LiPd(10-11) surface in P-6m2 was studied in PET-MAD, on structures that it relaxed and DFT didn't (remark: on the Li side of (10−11)), where its dissociative adsorption barrier of gas-phase H<sub>2</sub> (MLIP, on MLIP-relaxed structures) equals 0.00 eV.